Computed values

Compound & Symmetry & System & Method & Remark & Result \\
\hline
SiO2/Si(001) stack compressed biaxially by 1.5% & - & Si atom (bonded to 4 Si at 2.33 to 2.34 Å; 2.6 Å from the defect's centre; 8.9 Å into the Si from the other interface) at interstitial H (charge -1; 9.0 Å into the Si from the interface) in a stack & PBEsol ΔSCF on HSE06 geometries & atoms' shifts narrowly missed their lab check; one small model of the interface; the frozen core made Si's shifts 12% too large in test molecules & core-level Si 2p binding-energy shift (relative to the mean line inside the Si without the defect) -0.48 eV; initial-state part of the Si 2p shift (relative to the mean line inside the Si without the defect) -0.44 eV; final-state (screening) part of the Si 2p shift (relative to the mean line inside the Si without the defect) -0.04 eV \\
C & Fd-3m & Si–Be defect pair (SiC–BeC), charge 0, atom: Si with 6 C at 1.80 to 2.27 Å and 1 Be at 1.95 Å, part of the defect & r2SCAN ΔSCF & such values missed their lab check; one k-point can split like atoms by about 0.3 eV; the frozen core may make Si's shifts 10 to 20% too large & core-level Si 2p binding-energy shift (relative to Si on C's site at charge 0) 0.91 eV; initial-state part of the Si 2p shift (relative to Si on C's site at charge 0) 1.23 eV; final-state (screening) part of the Si 2p shift (relative to Si on C's site at charge 0) -0.32 eV \\
SiO2/Si0.75Ge0.25(001) strained to Si & - & Si atom (bonded to 2 Si at 2.31 to 2.34 Å and 1 Ge at 2.44 Å; 0.0 Å from the defect's centre; 0.7 Å into the Si0.75Ge0.25 from the interface) at a Si dangling bond (backed by two Si and one Ge, a centre of the Pb family) (charge -1; 0.7 Å into the Si0.75Ge0.25 from the interface) in a stack & r2SCAN ΔSCF on HSE06 geometries & atoms' shifts narrowly missed their lab check; one small model of the interface; the alloy is an ordered stand-in; the frozen core made Si's shifts 12% too large in test molecules & core-level Si 2p binding-energy shift (relative to the same atom without the defect) -1.46 eV \\
SiO2 on 4H-SiC(11-20) & - & Si atom (bonded to 2 O at 1.62 to 1.68 Å, 1 C at 1.94 Å and 1 Si at 2.43 Å; 1.3 Å from the defect's centre; 0.6 Å into the amorphous SiO2 from the interface) at an O vacancy (charge 0; 0.6 Å into the amorphous SiO2 from the interface) in a stack & HSE06 ΔSCF & atoms' shifts narrowly missed their lab check; one small model of the interface; the frozen core made Si's shifts 12% too large in test molecules; includes this model's interface dipole & core-level Si 2p binding-energy shift (relative to the mean line inside the 4H-SiC without the defect) 0.87 eV \\